DFT results

HSE06 on r²SCAN+rVV10 geometries gives a freestanding ZrO2 membrane with (001) faces and 6 cation layers, derived from the polar oIII polymorph (Pca2_1) (polar axis c, each side gains 4 H2O for every 27 Å² cell, face names follow the film's polarization when cut) (remark: not checked against measurements) an energy of the parent bulk crystal relative to the bulk monoclinic (P21/c) phase of 62.7 meV per cation.